thermal ALD of PtSi on Si-terminated PtSi(011) (axes b < a < c) from Pt(CH2CHCH2)2, then SiH4, then H2, doses: 10 Pa for 2 s then 100 Pa for 10 s then 100 Pa for 10 s, with 5 s purges | a mean-field microkinetic model on rev-vdW-DF2 (worse than guessing on published processes) (remark: this model missed its lab check; growth from the precursor alone may be false; the model has no sink for the precursor's carbon, so any that stays limits growth; saturation is unsure, as dense layers rebuild the surface; self-limited growth, with solid SiC favoured) | net Pt growth per cycle (200 °C) 2.6 atoms/nm² | net Si growth per cycle (200 °C) 2.6 atoms/nm² | net Pt growth per cycle (300 °C) 5.6 atoms/nm² | net Si growth per cycle (300 °C) 5.6 atoms/nm²